ordered In$_{0.6}$Ga$_{0.4}$P$_{0.6}$Sb$_{0.2}$As$_{0.2}$ [Pm]
functional: PBE
energy of mixing from In3Ga2P3As2 and In3Ga2P3Sb2 in the Cm structure: 1.915 meV/atom